Simulation summary

Q: What does DFT (PBEsol) give for a 2D sheet of tantalum sulfide TaS₂ (two monolayers in the same orientation, sulfur above sulfur)?
A: The density of electronic states g(E) within roughly 0.2 eV on either side of the Fermi level is 0.728 states/eV per atom.